DFT results

Formula	Symmetry	System	Functional	Result
Li2TaOsO6	R3	+2.4% biaxial strain in the (0001) plane	DFT (LDA)	density of electronic states g(E) within roughly 0.2 eV on either side of the Fermi level 0.552 states/eV per atom; DOS spin polarization near E_F 30.58 %; maximum local spin moment 0.882 μB
MnFePtNi	P3m1	-	DFT-r2SCAN	density of electronic states g(E) within roughly 0.2 eV on either side of the Fermi level 0.479 states/eV per atom; average Fermi velocity 4.914 10⁵ m/s; DOS spin polarization near E_F -31.78 %; maximum local spin moment 3.343 μB